Simulation summary

PBEsol ΔSCF on r2SCAN+rVV10 geometries run on clean Ir(111) surface, surface Ir atom (bonded to 9 Ir, and to Ge of the adsorbate; level with the adsorbate-free surface's top heavy atom) beside intact adsorbed GeCl4, coverage 0.98 × 10¹⁴ cm⁻² (remark: its lab check passed, but had no case like this; partly dissociated, with a bond stretched by over 18%; at best metastable, as a reacted form is lower) finished: core-level Ir 4f7/2 binding energy (from the Fermi level, calibrated to one measured line) = 60.53 eV, core-level Ir 4f7/2 binding-energy shift (relative to the substrate's own line) = -0.28 eV